CdC4N2H4Cl2 (space group C2/m), selenium at the chlorine position | r2SCAN+rVV10 with HSE06 band edges | ε(+/0) − E_v 1.46 eV | donor ionization energy (+/0) 2.39 eV | acceptor ionization energy (0/-) 2.45 eV | E_c − ε(0/-) 1.40 eV
ScMnFe(101) surface (space group Imma), Sc termination above Mn and, on the other side, MnFe2 termination above Sc | r2SCAN meta-GGA | mean surface energy γ 1.76 J/m2 | average isotropic surface stress (positive = tensile) -0.5 N/m
alpha-Bi2Ti4O11, lead at the bismuth position | DD-RSH-CAM | ε(+/-) − E_v 1.23 eV | E_c − ε(+/-) 3.22 eV
Bi2Sb2GeTe7 (space group P-3m1), random alloy | HSE06 hybrid DFT | E_c(L) − E_VBM 0.93 eV | conduction band edge near k = (0.34, 0, 0.32) relative to the VBM 0.99 eV | conduction band edge near k = (0, 0.15, 0.13) relative to the VBM 1.03 eV